- SnSi$_{3}$O$_{8}$ (Cmmm): LDA V/N 9 Å3/atom
- NaP$_{2}$SbSe$_{6}$ (C2): r2SCAN+D3(BJ) V/N 26 Å3/atom
- Ga2Al2P3As (Pm), +2.4% uniaxial strain along [100]: PET-MAD-S 1.6 (machine-learned potential) V/N 21 Å3/atom
- NbTaV$_{2}$O$_{8}$ (Imm2), -1.6% uniaxial strain along [010]: PBE V/N 11 Å3/atom